Computed values

HSE03 gives Sn₂Sr₃GeF₁₈ (Immm) (remark: doubtful: it includes the strain energy of another functional's geometry) an energy of mixing ΔE_mix (reference states: SrSnF₆ and SrGeF₆, both in space group Fm3̄m) of 3.410 meV/atom.